{"compound": "C15 HfNi2", "space_group": "Fd-3m", "method": "DFT (r2SCAN)", "calculated density [g/cm3]": 12.15, "formation energy with respect to competing phases [meV/atom]": 42, "cohesive energy per atom [eV/atom]": 5.68, "N(E_F) [per eV per atom]": 0.57}